DFT results

| formula | symmetry | system | method | remark | Δρ_⊥/ρ_0 (orbital, averaged over three axes, Bλ = 100 T·nm) [%] | Δρ_⊥/ρ_0 (orbital, averaged over three axes, Bλ = 1000 T·nm) [%] | longitudinal orbital MR ratio [ρ(B) − ρ(0)]/ρ(0) at Bℓ = 100 T nm, three-axis mean [%] | longitudinal orbital MR ratio [ρ(B) − ρ(0)]/ρ(0) at Bℓ = 1000 T nm, three-axis mean [%] |
|---|---|---|---|---|---|---|---|---|
| michenerite (BiPdTe) | - | after r2SCAN structural relaxation | PBEsol + Boltzmann transport with a constant mean free path | not checked against measurements; without dispersion, so weakly bound layers or chains may lie too far apart | 1.9 | 61 | 1.0 | 33 |
| Nb3Ir | Pm-3n | after r2SCAN structural relaxation | PBEsol + Boltzmann transport with a constant mean free path | not checked against measurements | 2.2 | 40 | 1.2 | 11 |